Crystal; Case; Theory; Remark; Result
Ge(100)-(2×1), with one H on each dimer atom; "etch step H(g) → H (on the site's neighbour Ge), with the surface's Ge-Ge parted (the first reaction of H• near the Ge-Ge back bond of (*Ge)2GeH2; once the site has reacted with 1 H2), 1.28 nm² cell"; r²SCAN+rVV10; "this method missed its lab check on barriers; another bond may react more easily; no saddle was found; semilocal DFT tends to lower or remove radicals' barriers"; activation barrier with respect to the path's initial configuration 0.00 eV
amorphous SiO2 with 4.1 OH per nm²; "reaction O-H* + O-GaCl2* → (O)2GaCl* + HCl (later ligand exchange; following O-H* + GaCl3 → O-GaCl2* + HCl; the grafted Ga is bonded to one O and one OH of the surface), 1.45 nm² cell"; RPBE//r²SCAN+rVV10; "r2SCAN+rVV10 missed its lab check on barriers; one patch of a glass that a learned potential made"; Ea 1.32 eV
otherwise H-covered Si(001)-2×1; reaction SiH2Br2(g) → SiH2Br* + Br* (dissociative adsorption) at neighbouring atoms of two dimers in one row (bare Si and bare Si), 2.36 nm² cell; RPBE//r²SCAN+rVV10; "r2SCAN+rVV10 missed its lab check on barriers; a barrierless path may exist"; "Ea from the adsorbed state 0.02 eV; energy of the transition state above the separated reactants 0.13 eV; backward reaction barrier 2.10 eV; overall activation energy, largest rise from any state to a later one 0.13 eV"
Cl/NH-terminated β-Si3N4(0001) (6.0 Cl/nm², 6.0 NH/nm²); "etch step (*N)SiCl3 + HF(g) → *NH + SiCl3F(g) (HF breaking the last Si-N back bond; once the site has reacted with 2 HCl), supercell cross-section 1.50 nm²"; RPBE//r²SCAN+rVV10; "r2SCAN+rVV10 missed its lab check on barriers; a higher saddle may lie on the way; includes the strain of a crowded layer"; "Ea (from the adsorbed state) 0.82 eV; ΔETS vs. isolated reactants 0.98 eV; Ea,rev (from adsorbed products) 3.24 eV; overall reaction barrier, taken as the greatest climb from any state to a later one on the energy profile including desorption 0.98 eV"